Within ωB97X-D3(BJ), gaseous RuH2F⁺ (quintet, rearranged, cation of: fluorodihydridoruthenium) is found to have a shortest Ru–H distance of 2.101 Å and an interatomic distance d(Ru-F) of 1.811 Å.